Formula, Symmetry, Functional, N(E) within ~0.4 eV of EF [states/eV per atom]
AuBi, P6₃/mmc, GGA-PBEsol, 0.394